Simulation summary

When the reaction OH* + N2H4 → NHNH2* + H2O (surface group's replacement) on hydroxylated bixbyite Y2O3 (111) bearing 3.1 bridging OH/nm² (slab area 1.94 nm² per cell) is calculated with r2SCAN+rVV10 (remark: the saddle covers only part of the step; the saddle may be that of another motion), the change in zero-point energy from the adsorbed initial state to the transition state is -0.11 eV and the ZPE(TS) − ZPE(separated reactants) is -0.09 eV. When the band of the Ru-C stretch of CH bonded to two C and Ru (mixed with the skeletal bend at CH bonded to two C and Ru; one mode per cell) at the reacting site after the step Ru(chd)(CO)3 → Ru(chd)(CO)2* + CO (chd = 1,3-cyclohexadiene) on β-Si3N4(0001) with NH2 and NH coverages of 6.0 and 6.0 nm⁻² (supercell cross-section 1.5 nm²) is calculated with r2SCAN+rVV10 (remark: such values missed their lab check in r2SCAN+rVV10; the product may have lower forms), the harmonic frequency is 445 cm⁻¹ and the harmonic freq. (deuterated, H → D) is 404 cm⁻¹. We ran LAK on r2SCAN geometries on an O atom (bonded to 4 Zn; 3.42 Å from the defect) at interstitial H (charge +1; as a hydroxyl; nearest metals Zn at 2.3 Å, Zn at 2.3 Å, Zn at 2.4 Å, Zn at 2.6 Å and Zn at 2.9 Å) in amorphous Ga-Zn-O with Ga:Zn = 1:5 (remark: such values missed their lab check; a learned potential made the glass) and found that its C_Q(¹⁷O) is 1.85 MHz. When an isolated Ta adatom on strained Pt(111) (in-plane ε_xx = ε_yy = −1.5%) is calculated with DFT (PBEsol) (remark: not checked against measurements), the adatom migration barrier for hopping in the most favorable direction is 0.178 eV. We ran HSE06 ΔSCF on r2SCAN+rVV10 geometries on a surface Ti atom (bonded to 5 O, and to O of the adsorbate; 1.5 Å below the adsorbate-free surface's top heavy atom) beside adsorbed atomic O on hydroxylated (001) surface of anatase TiO2 with 4.7 terminal OH groups per nm² (coverage 0.78 × 10¹⁴ cm⁻²) (remark: the real surface's full reconstruction is left out; its calibration, in a metal, may not carry over; a bond of the surface opens; less sure for a transition metal in a compound) and found that its Ti 2p3/2 BE (vs. E_vac of the adsorbate-free surface, one-point calibration to experiment) is 463.37 eV. When an O atom (bonded to 3 In at 2.07 to 2.20 Å) in amorphous In2O3 (defect-free, quenched sample 7) is calculated with DFT (r2SCAN) (remark: such values missed their lab check; a learned potential made the glass), the C_Q(¹⁷O) is 3.74 MHz and the quadrupolar asymmetry parameter η_Q is 0.87. We ran RPBE//rev-vdW-DF2 on Mo(PF3)3* on Si-terminated Mo5Si3(110) (remark: the same calculation in rev-vdW-DF2 missed its lab check) and found that its formation energy (reference phases: Mo(s), HF(g), PH3(g), H2(g)) is -4.26 eV. When the reaction H2O* + O* → 2 OH* on Si-terminated NbSi2(10-12) precovered with 13.7 O per nm² (cell cross-section 1.53 nm^2) is calculated with harmonic transition-state theory on rev-vdW-DF2 (remark: this method missed its lab check on clean surfaces' barriers; the surface itself rearranges; the layer rearranges into a lower form than its reference; the layer rearranges into a higher form than its reference, and a lower one may exist; the layer has a lower arrangement that the search missed; may include a further rebuilding of the surface; the barrier may be too low, as DFT didn't follow the whole path), the log10 of the forward rate constant in s⁻¹ at 200 °C, per site at unit coverages is 13.0, the log10 of the forward rate constant in s⁻¹ at 300 °C, per site at unit coverages is 13.1 and the log10 of the forward rate constant in s⁻¹ at 400 °C, per site at unit coverages is 13.1. When the band of the rock of CH3 bonded to C (mixed with the C-C stretch of CH3 bonded to C; one mode per cell) at the reacting site before the step (O)2Hf(NEtMe)2* + H2O → (O)2Hf(NEtMe)(OH)* + HNEtMe (earlier: Hf(NEtMe)4 binds at O-H and loses NEtMe as HNEtMe, then the grafted group loses NEtMe as HNEtMe to another O-H) on amorphous SiO2 with 4.1 OH per nm² (1.5 nm² cell) is calculated with rev-vdW-DF2 (remark: not checked against measurements; one small patch, and a learned potential made the glass), the I_IR per cell (E ⊥ surface) is 21 km/mol. We ran PW6B95-D3(BJ)//ωB97X-D3(BJ) on gaseous Mo(NH2NH)CpCl2 and found that its S–T gap (E_singlet − E_triplet) is 16.1 kJ mol⁻¹. When the homogeneous gas reaction in which CuI and SiH2Cl2 swap ligands to yield CuH and SiHCl2I is calculated with ωB97X-D3(BJ), the Cu–I bond distance (reacting bond, first reactant) is 2.37 Å, the Mayer bond order of the reacting Cu-I bond in the first reactant is 1.04, the q_Hirshfeld(Cu) in the first reactant is 0.36 e, the r(Si-H) for the reacting bond of reactant 2 is 1.47 Å, the second-reactant Mayer bond order for the Si–H bond that undergoes reaction is 0.94 and the Si Hirshfeld charge (reactant 2) is 0.35 e. We ran r2SCAN on r2SCAN+rVV10 geometries on one Kr atom in amorphous Nb2O5 network (remark: not checked against measurements; a learned potential made the glass) and found that its dissolution energy at the most favourable site (referenced to the free gas, negative for binding, 5-cell median) is 0.67 eV. When gaseous SiBrI2 (name: bromodiiodosilyl radical) is calculated with G0W0@ωB97X-D3(BJ)//ωB97X-D3(BJ) (remark: not checked against measurements), the electron binding energy of occupied level 13, numbered downward from the highest with degenerate levels taken together is 16.1 eV, the electron binding energy of occupied level 14, numbered downward from the highest with degenerate levels taken together is 16.6 eV, the electron binding energy of occupied level 15, numbered downward from the highest with degenerate levels taken together is 21.4 eV, the electron binding energy of occupied level 16, numbered downward from the highest with degenerate levels taken together is 22.1 eV and the electron binding energy of occupied level 17, numbered downward from the highest with degenerate levels taken together is 24.7 eV. When one impact of a neutral 25 eV Cl atom on freestanding monolayer h-BN (incident along the normal, on a line that passes 0.71 Å from B at the top and 0.73 Å from N at the top, slab at 0 K, at the moment of the greatest force on the projectile) is calculated with DFT (r2SCAN) (remark: not checked against measurements; one trajectory, not a mean), the potential energy relative to the slab at rest and the projectile at infinity is 11.79 eV. We ran ωB97X-D3(BJ) on the gas-phase protolysis Ru(MeCp)2 + HI → Ru(MeCp)I + MeCpH (MeCpH: 1-methylcyclopentadiene) and found that its Ru–C bond distance (reacting bond, first reactant) is 2.16 Å, its Mayer bond order of the reacting Ru-C bond in the first reactant is 2.42, its q_Hirshfeld(Ru) in the first reactant is 0.30 e, its r(H-I) for the reacting bond of reactant 2 is 1.61 Å and its second-reactant Mayer bond order for the H–I bond that undergoes reaction is 0.99. We ran hybrid DFT (HSE06) on a Pd interstitial in ZnTe (zinc telluride) (remark: a lower state may be missing; spin-orbit coupling matters here, and is left out; less sure for a partly filled d or f shell; this method missed its lab check) and found that its trap level E_t − E_v (+1/0) is 0.14 eV and its trap depth E_c − E_t (+1/0) is 2.19 eV. We ran RPBE//rev-vdW-DF2 on the reaction Si3H8* → SiH3SiH2SiH2* + H* on Si-terminated PtSi(011) (axes b < a < c) precovered with 3.8 CH3 per nm² (cell cross-section 1.58 nm^2) (remark: not checked against measurements) and found that its energy change of the surface reaction, each species adsorbed on its own is -1.23 eV. When an F atom (bonded to 2 Hf of the surface; F-surface Hf 2.11 to 2.12 Å) of reacted hexafluorobutadiene (split into C4F4 (on Hf and O) and 2 × F (on Hf)) on clean m-HfO2(001) (coverage 0.95 × 10¹⁴ cm⁻²) is calculated with HSE06 ΔSCF on r2SCAN+rVV10 geometries (remark: not checked against measurements; the surface is metastable, as it has a lower form; other products may be lower), the F 1s core-level shift vs. gas-phase C4F6 (F bonded to C, F–C bond length 1.35 Å) is -3.09 eV. We ran r2SCAN on r2SCAN+rVV10 geometries on a C atom (in C9H24HfN3; bonded to 2 H, N and C; one of 3 alike) of the adsorbed product of the step O-H* + Hf(NEtMe)4 → O-Hf(NEtMe)3* + HNEtMe on hydroxylated wurtzite ZnO(10-10), with 3.0 terminal OH, 3.0 bridging OH and 3.0 H2O per nm² (coverage 0.75 per nm²) (remark: the product may have lower forms) and found that its Bader effective charge of carbon in the ground state is 0.45 e, its Bader charge on C in the core-hole state, including the charge of the hole is -0.72 e, its increase in the adsorbate's Bader electron population with the core hole (an overestimate of the charge transfer) is 0.08 and its range of initial-state C 1s core-level shifts among like atoms (max − min) is 0.35 eV. When a free-standing (010) film of 6 cation layers cut from polar orthorhombic (Pca21) Hf0.5Zr0.5O2 (polar axis c, Hf and Zr in alternate planes, 2×1 cell, bare, doped with 2 La for Hf and 1 O vacancy per 53 Å² cell, dopants in the outermost cation layer) is calculated with one-shot HSE06 on r2SCAN+rVV10 orbitals and geometries (remark: the same calculation in r2SCAN+rVV10 missed its lab check; includes a lasting rearrangement of the host; the doped film is only metastable with the dopants in the middle), the E_seg vs. slab center (negative favors segregation) is -0.590 eV per La. When the homogeneous gas-phase protolytic reaction between SiCl(CH3)2(NH2) and NH3 producing SiCl(CH3)(NH2)2 and CH4 is calculated with CCSD(T)//ωB97X-D3(BJ) (remark: the same calculation in ωB97M-V missed its lab check on activation energies), the ΔH‡(298 K) relative to separated reactants on the singlet surface is 177.3 kJ mol⁻¹. We ran DFT (LDA) on Ti-doped tetragonal Hf0.25Zr0.75O2 (P42/nmc) with 6.25% of the cation sites substituted (cell and ions relaxed to zero stress, single Zr23Hf7Ti2O64 SQS cell) (remark: not checked against measurements; the cell is held, and may deform if free) and found that its one third of the trace of the optical dielectric tensor is 5.59. When P42/nmc tetragonal Hf0.5Zr0.5O2 containing 6.25% yttrium and 3.12% tungsten on the metal sites (cell and ions relaxed to zero stress, single Zr15Hf14Y2WO64 SQS cell) is calculated with HSE06 on r2SCAN+rVV10 geometries (remark: not checked against measurements), the offset of the highest occupied level from that of the polar Pca2_1 phase, aligned at the anions is -0.13 eV and the conduction band minimum relative to that of the polar Pca21 phase (aligned at the anions) is 0.20 eV. When an As monovacancy near the interface of Al2O3-capped, In-terminated InAs(001) (8.2 Å into the InAs from interface 2, the lower cation-terminated (001) face of InAs against Al2O3, at a site bonded to 4 In) is calculated with hybrid DFT (HSE06) (remark: one site in one model), the total spin magnetization in charge state +1 is 0.00 Bohr magnetons and the R_min(In-In) across the vacancy (charge +1) is 3.15 Å. When the decomposition of HCOOH* to CHOH* + O* over Ru(0001) in the presence of coadsorbed cyclopentadienyl (Cp) at 1.9 nm⁻² (cell cross-section 1.59 nm^2) is calculated with optB88-vdW//rev-vdW-DF2 (remark: the same calculation in rev-vdW-DF2 missed its lab check on clean surfaces' barriers; the clean surface's cell may differ in width), the coverage-induced shift of the transition-state energy from its clean-surface value, both relative to the gas phase is 0.18 eV. When the surface reaction SiH2Cl2* → SiH2Cl* + Cl* on silicon-terminated TaSi2(10-12) precovered with 3.9 N(CH3)2/nm² (cell cross-section 1.53 nm^2) is calculated with rev-vdW-DF2 (remark: this method missed its lab check on clean surfaces' barriers; the layer rearranges into a higher form than its reference, and a lower one may exist; it binds differently on the clean surface; further bonds break past the saddle), the coverage-induced shift of the transition-state energy from its clean-surface value, both relative to the gas phase is 1.04 eV. We ran r2SCAN+rVV10//rev-vdW-DF2 on the reaction 2 MoCp2Cl2(g) + 10 N2H4(g) → Mo(s) + MoCl4(g) + 20 HCN(g) + 20 H2(g) (remark: this method missed its lab check, putting depositions too far uphill) and found that its electronic reaction energy ΔE_r is 26.07 eV, its Gibbs reaction energy at 200 °C, all gases at 1 bar each is 0.17 eV, its Gibbs reaction energy at 300 °C, all gases at 1 bar each is -4.01 eV and its Gibbs reaction energy at 400 °C, all gases at 1 bar each is -8.26 eV. We ran LAK with a full core hole on r2SCAN geometries on an O atom (of a hydroxyl; neighbours Zn at 2.03 Å (which has 4 O), In at 2.22 Å (6 O), In at 2.41 Å (5 O); H at 0.980 Å; 0.98 Å from the defect) at interstitial H (charge +1; as a hydroxyl; nearest metals In at 2.4 Å, Zn at 2.4 Å, In at 2.7 Å, Zn at 2.7 Å and In at 2.7 Å) in amorphous In-Zn-O with In:Zn = 1:1 (remark: such values missed their lab check; a learned potential made the glass) and found that its E_onset(with defect) − E_onset(without defect) for the same atom's O K-edge absorption is 2.14 eV and its change in oxygen K-edge X-ray absorption centroid energy from that of the same atom without the defect is 0.86 eV. When a C atom (bonded to 2 C, and to 3 Cu of the surface; one of 2 alike) of intact adsorbed 3-hexyne on clean Cu(111) surface (coverage 0.67 × 10¹⁴ cm⁻²) is calculated with r2SCAN ΔSCF on r2SCAN+rVV10 geometries (remark: its lab check passed, but had no case like this), the C 1s core-level binding energy relative to E_F (calibrated against one experimental peak) is 283.64 eV. When Ni(cyclo[CCHCHCHCH])(CH2CHCH2) adsorbed at Ni2Al3(10-11) terminated by Al is calculated with rev-vdW-DF2 (remark: this method missed its lab check; an adsorbate's ring lies on the surface, and has nearly left its metal), the reaction energy of formation from solid nickel, gaseous CH4 and gaseous H2 is 6.51 eV. When Ti substituting for Si at the coincidence interface of Si-terminated CoSi2(111) with Ru(0001) (substituting on the most open Si site, one solute atom per 0.86 nm², matched at 7:13 surface cells, rotated by 5.2°, Ru strained by 2% and 2%) is calculated with DFT (r2SCAN) (remark: not checked against measurements; an idealized interface, with no sites tried inside the Ru), the solute segregation energy, referenced to a substitutional site in bulk CoSi2 (negative values favour segregation) is -0.52 eV. We ran LAK on r2SCAN geometries on an In atom (bonded to 5 O; 2.74 Å from the defect) at interstitial H (charge +1; as a hydroxyl; nearest metals Zn at 2.4 Å, In at 2.6 Å, In at 2.7 Å, In at 2.8 Å and In at 3.4 Å) in amorphous In-Ga-Zn oxide (In:Ga:Zn = 3:1:1) (remark: such values missed their lab check, which had only other elements; a learned potential made the glass) and found that its ¹¹⁵In C_Q is 186 MHz.